Computed values

Formula, Symmetry, System, Theory, Remark, Result
L12 Ni₃Ge, -, P = 4 GPa, PBEsol, doubtful, average DOS within approximately ±0.2 eV of the Fermi level 0.467 states/eV per atom
tetragonal Zr₂CN, "P4/mmm, No. 123", -, PBEsol, -, elastic stiffness coefficient c13 108.9 GPa; elastic stiffness coefficient c33 541.3 GPa; elastic stiffness coefficient c44 163.6 GPa; Poisson's ratio ν_H in the Hill approximation 0.209; v_L (polycrystal) 8.402 km/s; aggregate shear-wave velocity V_S 5.094 km/s